trigonal LaPrN2 in P3m1, No. 156, compare: mixture
functional: PBEsol against the same mixture
energy in PBEsol above the mixture of its competing phases: 55 meV per atom

orthorhombic Cs2Ag2ZrTe4 in C222, No. 21
functional: r2SCAN+rVV10
density: 5.52 g/cm³
energy above competing phases: -42 meV/atom
cohesive energy: 3.59 eV/atom

rhombohedral copper trifluoride in R-3c, No. 167, compare: mixture
functional: LDA
volume in LDA: 10.77 Å³ per atom
formation energy in LDA: -1.529 eV per atom
largest moment on an atom in LDA: 0.69 μB

orthorhombic Mo2SiO4 in Fddd, No. 70
functional: r2SCAN+U
volume: 12 Å³ per atom

Fe2OBr4 in C2/m
functional: r2SCAN+U
formation energy: -0.8 eV per atom

monoclinic Sr3Ge2As4 in C2/c, No. 15
functional: r2SCAN+rVV10
remark: the crystal is unstable
energy given off on taking up O2: 7.10 eV per molecule

monoclinic NaMgCd3P3 in P2_1/m, No. 11
functional: PBEsol
volume: 22 Å³ per atom

cubic MnSc2O4 in Fd-3m, No. 227, double counting: following, kelvin: 600
functional: PBEsol+DMFT at 600 K
magnetic ions' share of the states at the poorer edge of the gap by DMFT, taken as 0 if there is no gap or a wide band sets it: 0.0 %
mean lasting moment of the Mn atoms by DMFT: 4.8 μB

tetragonal Ba3BN3 in P4/mmm, No. 123
functional: r2SCAN
volume: 21 Å³ per atom

hexagonal Zr3V3Si2B in P-62m, No. 189
functional: r2SCAN
largest atomic moment: 1.30 μB
magnetisation: 0.00 T
size of the spin polarisation at Fermi level: 0.0 %
lead of parallel spins over the best other order: -67 meV per magnetic atom

hexagonal Zr5ZnSb3 in P6_3/mcm, No. 193
functional: r2SCAN
energy given off on taking up H2: 0.95 eV per molecule
mass that the first step takes up as H2: 0.74 %

Cs2AuOBr in C2221
functional: r2SCAN+rVV10
volume: 31 Å³ per atom

orthorhombic Zr2Mn4BeN2 in Ama2, No. 40
functional: r2SCAN+rVV10
largest atomic moment: 3.67 μB
magnetisation: 0.04 T
size of the spin polarisation at Fermi level: 2 %
lead of parallel spins over the best other order: -210 meV per magnetic atom

YCoO3 in Pnma
functional: HSE06
theoretical band gap: 3.2 eV

tetragonal CsCoFeO4 in I-4, No. 82
functional: r2SCAN
density: 3.66 g/cm³
cohesive energy: 4.35 eV/atom

hexagonal OsIr4Cu3 in P-6m2, No. 187
functional: r2SCAN
bulk modulus: 276 GPa

rhombohedral LuBi2InO6 in R3, No. 146
functional: r2SCAN+U
density: 8.98 g/cm³
energy above competing phases: 39 meV/atom

tetragonal Ti2VWC4 in I4/mmm, No. 139
functional: r2SCAN
net magnetic moment: 0.0 μB per atom

K2Cd(N3)4 in I-4
functional: r2SCAN
density: 2.24 g/cm³
energy above competing phases: 249 meV/atom
cohesive energy: 3.88 eV/atom

Pd6In2B in P-62m
functional: r2SCAN
net magnetic moment: 0.0 μB per atom

rhombohedral Cu2V3Cl8 in R-3m, No. 166
functional: constrained RPA (on PBEsol's bands without spin)
repulsion U in the frontier d bands by constrained RPA: 3.1 eV
Hund's coupling J in the frontier d bands by constrained RPA: 0.38 eV
ratio U/W of the frontier d bands by constrained RPA: 2.55
ratio of the cost of moving an electron between two ions to its orbitals' spread by hopping: 3.40

Sm3Mg2N5S2 in P4/nmm
functional: r2SCAN+rVV10, harmonic
lowest optical phonon at Γ (negative if imaginary) by r2SCAN: 18 cm⁻¹
highest phonon at Γ without the LO shift by r2SCAN: 2390 cm⁻¹
lowest phonon among the waves that double the cell (negative if imaginary) by r2SCAN: 5 cm⁻¹
most imaginary phonon (negative, or 0 if there is none) by r2SCAN: 0 cm⁻¹
top of the phonon spectrum by r2SCAN: 2391 cm⁻¹
mean phonon frequency by r2SCAN: 290 cm⁻¹

tetragonal Tl2MnCl6 in I-4, No. 82, transition: Néel
functional: r2SCAN+U fit to orders, Monte Carlo
Néel temperature by the fit to orders: 26 K

rhombohedral In2TiBr6 in R-3, No. 148
functional: r2SCAN+rVV10
theoretical band gap: 1.0 eV